Computed values

ordered Ta$_{0.5}$Nb$_{0.5}$WS$_4$ (space group Pm, No. 6)
functional: DFT-PBE
DOS within ~0.4 eV of E$_F$: 0.529 states/eV per atom